Simulation summary

According to HSE06, palmierite-type Ba3Nb2O8 (R-3m) has a theoretical min. direct gap of 6.22 eV.
According to r2SCAN+D4, ThNI (thorium nitride iodide) (P4/nmm) has a mass per unit volume of 7.80 g cm⁻³ and a formation energy with respect to competing phases of -368 meV per atom.